DFT results

r2SCAN+rVV10 on r2SCAN geometries predicts that amorphous Al$_3$O$_3$N with one added Ag atom (Fermi level at mid-gap) (remark: not checked against measurements; a learned potential made the glass) has an equilibrium charge state of 1 e.

HSE06-D3(BJ)//r2SCAN+rVV10 gives the etch step (*Ge)2(*GeH)Ge(OH) + H2O(g) + NH3(g) → (*Ge)2Ge(OH)2 + *GeH2 + NH3(g) (H2O breaking the Ge-Ge dimer bond, with NH3 as the proton's relay) on Ge(100)-(2×1):H with one H per dimer atom (1.28 nm² cell) (remark: not checked against measurements; other bonds change too) a reaction energy from separated reactants to separated products of -0.15 eV, a final-state energy relative to the separated reactants (products still adsorbed) of -0.65 eV and a desorption energy of the gas-phase product of 0.50 eV.

one-shot HSE06 on r2SCAN+rVV10 orbitals and geometries gives an isolated slab with 6 metal-atom layers built from bulk ferroelectric Pca21 ZrO$_2$ in the (001) orientation (polar axis c, 1×2 cell, with 2 × (OH⁻ added on the positive face and H⁺ added on the negative face), doped with 2 Gd for Zr and 1 O vacancy per 53 Å² cell, dopants in the outermost cation layer at the polarization's negative face) (remark: not checked against measurements; includes a lasting rearrangement of the host) a dissolution energy of bixbyite Gd$_2$O$_3$ with displaced host cations forming monoclinic ZrO$_2$ of -0.383 eV per Gd.

PBEsol ΔSCF on r2SCAN+rVV10 geometries predicts that a surface Ta atom (bonded to 5 N, and to O of the adsorbate; 0.3 Å below the adsorbate-free surface's top heavy atom) beside reacted MoOCl4 (split into Cl4Mo (on N and Ta) and O (on Ta)) on clean cubic TaN(100) in a distorted geometry (coverage 0.65 per nm²) (remark: its lab check passed, but had no case like this; the thin slab distorts; the surface is metastable, as it has a lower form; the slab is probably too thin, so it may be 0.4 eV off; other products may be lower) has a Ta 4f7/2 chemical shift referenced to the substrate's own Ta 4f7/2 line of 0.63 eV.

PBEsol ΔSCF on r2SCAN+rVV10 geometries predicts that an F atom (in C4F2; bonded to C; F-C 1.35 Å) of reacted hexafluorobutadiene (split into 4 × F (on Ta) and C4F2 (on Ta)) on pristine Ta(110) (coverage 0.81 per nm²) (remark: not checked against measurements; other products may be lower) has an E$_B$(F 1s) plus adsorbate-free surface work function, minus E$_B$ of F bonded to C in gaseous C$_4$F$_6$ (F–C 1.35 Å) of -2.87 eV.

r2SCAN meta-GGA predicts that an O atom (bonded to 1 In and 2 Zn; 3.32 Å from the defect) at interstitial H (charge +1; as a hydroxyl; nearest metals Ga at 2.7 Å, Ga at 2.7 Å, In at 2.8 Å, In at 2.8 Å and In at 3.0 Å) in amorphous In-Ga-Zn-O (In:Ga:Zn = 4:1:1) (remark: such values missed their lab check; a learned potential made the glass) has a nuclear quadrupole coupling constant C_Q of ¹⁷O of 5.47 MHz and an asymmetry η$_Q$ of the quadrupole coupling tensor of 0.23.

DFT (PBEsol) gives the band of the bend of OH bonded to Hf and Si (one mode per cell) at the reacting site after the step O-HfI3* + H2O → O-HfI2(OH)* + HI (earlier: HfI4 binds at O-H and loses I as HI) on α-cristobalite SiO$_2$(101) surface with 4.9 single silanol groups per nm² (1.6 nm² cell) (remark: not checked against measurements; the product may have lower forms) an I$_{IR}$ per cell (E ⊥ surface) of 83 km/mol.

LAK on r2SCAN geometries predicts that a Ga atom (bonded to 4 O; to 5 O without the defect; 2.95 Å from the defect) at an O vacancy holding one H (charge +1; as H on metal; the missing O was bonded to 1 In, 2 Ga and 1 Zn; nearest metals Ga at 1.8 Å, Zn at 1.8 Å, In at 2.2 Å, Ga at 2.9 Å and In at 3.7 Å) in amorphous In-Ga-Zn-O (In:Ga:Zn = 2:1:1) (remark: such values missed their lab check; a learned potential made the glass) has a ⁷¹Ga quadrupole coupling C_Q (eQV_zz/h) of 19.9 MHz.

DD-r2SCAN predicts that substitutional carbon on the aluminum site (C$_\text{Al}$) in AlN (net spin 1 μB at charge +2 and 0 μB at charge +1) (remark: from an extrapolated curve; such values missed their lab check) has a lattice relaxation energy in charge state +2, starting from the relaxed structure of charge state +1 of 2.60 eV.

PBEsol on HSE06 geometries predicts that the gallium–gallium complex (Ga$_\text{Al}$–Ga$_\text{Al}$) in alpha-Al$_2$O$_3$ (charge +1, spin 1/2, about C1 symmetry) has a spin population summed over all Al atoms of -0.01 electrons, a spin population summed over all Ga atoms of 0.00 electrons and a spin population summed over all O atoms of 1.01 electrons.

r2SCAN+rVV10 gives a Cl atom (in Cl4Ta; bonded to Ta) of reacted TaCl5 (split into Cl4Ta (on Ga and O) and Cl (on Ga)) on pristine (010) facet of β-phase Ga$_2$O$_3$ (coverage 0.73 per nm²) (remark: the surface is metastable, as it has a lower form; other products may be lower) a bonded Cl–Ta distance of 2.34 Å and a vertical distance above the highest heavy atom of the adsorbate-free surface of 3.9 Å.

RPBE on rescaled r2SCAN geometries gives the argon interstitial (Ar$_\text{i}$) in AuAl$_2$ (Fm$\bar{3}$m) (under 1 bar of Ar, if no compound forms) (remark: not checked against measurements) a common logarithm of the equilibrium Ar-to-host atom ratio in solid solution at 100 °C of -91.9, a common logarithm of the equilibrium Ar-to-host atom ratio in solid solution at 400 °C of -54.0 and a common logarithm of the equilibrium Ar-to-host atom ratio in solid solution at 800 °C of -36.2.

HSE06 on r2SCAN geometries predicts that a Ga atom (bonded to 5 O; to 4 O without the defect; 2.40 Å from the defect) at interstitial H (charge -1; as a hydroxyl; nearest metals Ga at 2.4 Å, Ga at 2.4 Å, In at 3.0 Å, In at 3.0 Å and Zn at 3.3 Å) in amorphous In-Ga-Zn-O (In:Ga:Zn = 3:1:1) (remark: such values missed their lab check; a learned potential made the glass; metals trap two of the electrons, and in HSE06 such forms are almost never as stable as charge +1; includes a lasting rearrangement of the glass) has a ⁷¹Ga quadrupole coupling C_Q (eQV_zz/h) of 8.1 MHz.

transition-state theory on RPBE with r2SCAN+rVV10's prefactor gives a Zr adatom on bare TiC(100) (remark: the same calculation in r2SCAN+rVV10 missed its lab check on barriers) a rate constant k$_{hop}$(25 °C) per path, easiest direction of 1900 s⁻¹, a rate constant k$_{hop}$(100 °C) per path, easiest direction of 170000 s⁻¹, a rate constant k$_{hop}$(250 °C) per path, easiest direction of 2.7e+07 s⁻¹ and a rate constant k$_{hop}$(400 °C) per path, easiest direction of 4.5e+08 s⁻¹.

r2SCAN meta-GGA gives a Zn atom (with a share of the trapped electrons; neighbours O at 1.92 and 2.06 Å; nearest metal Zn at 2.54 Å; 2.66 Å from the defect) at an O vacancy holding one H (charge -1; as H on metal; the missing O was bonded to 1 In and 3 Zn; nearest metals Zn at 2.2 Å, Zn at 2.2 Å, Zn at 2.2 Å, In at 2.3 Å and Zn at 2.7 Å) in amorphous indium zinc oxide with an atomic In:Zn ratio of 1:1 (remark: such values missed their lab check; a learned potential made the glass; it may ionize in a larger cell; metals trap two of the electrons, and in HSE06 such forms are almost never as stable as charge +1) a C_Q(⁶⁷Zn) of 42.0 MHz and an asymmetry η$_Q$ of the quadrupole coupling tensor of 0.47.

harmonic transition-state theory on optB88-vdW//rev-vdW-DF2 gives the reaction Ni(CH2CHCH2)(Cp)* → Ni(CH2CHCH)(Cp)* + H* on Ni-terminated δ-Ni2Si(100) (axes b < a < c) precovered with 7.6 H per nm² (1.05 nm² cell) (remark: the same calculation in rev-vdW-DF2 missed its lab check on clean surfaces' barriers; the layer rearranges into a higher form than its reference, and a lower one may exist; an adsorbate's ring lies on the surface, and has nearly left its metal; the barrier may be too high, as the path starts above the reactants' lowest state; may be too fast, as any rise to the separated fragments isn't counted) a log10 of the forward rate coefficient in s⁻¹ at 200 °C of 2.7, a log10 of the forward rate coefficient in s⁻¹ at 300 °C of 4.5 and a log10 of the forward rate coefficient in s⁻¹ at 400 °C of 5.8.